r2SCAN+U predicts that Sr₄Nb₃VO₁₂ (Im3̄m, cubic) (remark: metallic, and in good metals electrons carry most of the heat) has a bulk over shear modulus of 1.77, a longitudinal sound speed of 7.29 km/s, a transverse sound speed of 4.14 km/s, a mean sound speed of 4.60 km/s, a Debye temperature of 584 K and a minimum lattice thermal conductivity of 1.6 W/(m K).

r2SCAN predicts that YPd9Sn2 (P4/mmm) (remark: metallic, and in good metals electrons carry most of the heat) has a bulk over shear modulus of 2.58, a longitudinal sound speed of 4.67 km/s, a transverse sound speed of 2.36 km/s, a mean sound speed of 2.65 km/s, a Debye temperature of 310 K and a minimum lattice thermal conductivity of 0.81 W/(m K).

r2SCAN predicts that BaSr2Zn2 (P4/mbm) (remark: metallic, and in good metals electrons carry most of the heat) has a bulk over shear modulus of 1.87, a longitudinal sound speed of 2.93 km/s, a transverse sound speed of 1.64 km/s, a mean sound speed of 1.83 km/s, a Debye temperature of 164 K and a minimum lattice thermal conductivity of 0.31 W/(m K).

r2SCAN+U gives V₆O₇F₅ (P1, triclinic) a bulk over shear modulus of 2.22, a longitudinal sound speed of 8.04 km/s, a transverse sound speed of 4.27 km/s, a mean sound speed of 4.77 km/s, a Debye temperature of 644 K and a minimum lattice thermal conductivity of 1.9 W/(m K).

r2SCAN predicts that EuSbO₄ (P2₁/c, monoclinic) has a bulk over shear modulus of 2.30, a longitudinal sound speed of 5.78 km/s, a transverse sound speed of 3.03 km/s, a mean sound speed of 3.39 km/s, a Debye temperature of 430 K and a minimum lattice thermal conductivity of 1.2 W/(m K).

r2SCAN+rVV10 gives As2Te3O11 (P-1) a bulk over shear modulus of 1.82, a longitudinal sound speed of 3.59 km/s, a transverse sound speed of 2.02 km/s, a mean sound speed of 2.25 km/s, a Debye temperature of 275 K and a minimum lattice thermal conductivity of 0.72 W/(m K).

r2SCAN gives monoclinic Ga2S3 (Cc) a bulk over shear modulus of 1.47, a longitudinal sound speed of 4.58 km/s, a transverse sound speed of 2.74 km/s, a mean sound speed of 3.03 km/s, a Debye temperature of 323 K and a minimum lattice thermal conductivity of 0.72 W/(m K).

r2SCAN predicts that TaNb2Se4 (C2/m) (remark: metallic, and in good metals electrons carry most of the heat) has a bulk over shear modulus of 1.60, a longitudinal sound speed of 4.62 km/s, a transverse sound speed of 2.70 km/s, a mean sound speed of 2.99 km/s, a Debye temperature of 328 K and a minimum lattice thermal conductivity of 0.75 W/(m K).

r2SCAN predicts that SrPd₄Au₂ (I4/mmm, tetragonal) (remark: metallic, and in good metals electrons carry most of the heat) has a bulk over shear modulus of 3.26, a longitudinal sound speed of 3.85 km/s, a transverse sound speed of 1.80 km/s, a mean sound speed of 2.02 km/s, a Debye temperature of 229 K and a minimum lattice thermal conductivity of 0.60 W/(m K).

r2SCAN gives BaMoTeO₅F₂ (P2₁/c, monoclinic) a bulk over shear modulus of 1.93, a longitudinal sound speed of 3.63 km/s, a transverse sound speed of 2.01 km/s, a mean sound speed of 2.24 km/s, a Debye temperature of 268 K and a minimum lattice thermal conductivity of 0.69 W/(m K).

r2SCAN+rVV10 gives La₂PdSb₂ (P6₃mc, hexagonal) (remark: metallic, and in good metals electrons carry most of the heat) a bulk over shear modulus of 2.18, a longitudinal sound speed of 4.05 km/s, a transverse sound speed of 2.16 km/s, a mean sound speed of 2.41 km/s, a Debye temperature of 234 K and a minimum lattice thermal conductivity of 0.49 W/(m K).

r2SCAN+U predicts that Mn3CrSn2(PO4)6 (P1) has a bulk over shear modulus of 3.58, a longitudinal sound speed of 7.07 km/s, a transverse sound speed of 3.19 km/s, a mean sound speed of 3.60 km/s, a Debye temperature of 463 K and a minimum lattice thermal conductivity of 1.4 W/(m K).

r2SCAN gives La₂Pd₃AuSi₄ (P4̄m2, tetragonal) (remark: metallic, and in good metals electrons carry most of the heat) a bulk over shear modulus of 2.21, a longitudinal sound speed of 5.03 km/s, a transverse sound speed of 2.67 km/s, a mean sound speed of 2.99 km/s, a Debye temperature of 336 K and a minimum lattice thermal conductivity of 0.82 W/(m K).

r2SCAN gives LiNH₂SO₃ (Pca2₁, orthorhombic) a bulk over shear modulus of 1.08, a longitudinal sound speed of 4.09 km/s, a transverse sound speed of 2.64 km/s, a mean sound speed of 2.90 km/s, a Debye temperature of 392 K and a minimum lattice thermal conductivity of 1.1 W/(m K).

r2SCAN gives NdAuSn (P6₃/mmc, hexagonal) (remark: metallic, and in good metals electrons carry most of the heat) a bulk over shear modulus of 2.29, a longitudinal sound speed of 3.55 km/s, a transverse sound speed of 1.87 km/s, a mean sound speed of 2.09 km/s, a Debye temperature of 211 K and a minimum lattice thermal conductivity of 0.47 W/(m K).

r2SCAN+U predicts that NiZrF₆ (R3̄, rhombohedral) has a bulk over shear modulus of 0.53, a longitudinal sound speed of 3.51 km/s, a transverse sound speed of 2.57 km/s, a mean sound speed of 2.77 km/s, a Debye temperature of 339 K and a minimum lattice thermal conductivity of 0.81 W/(m K).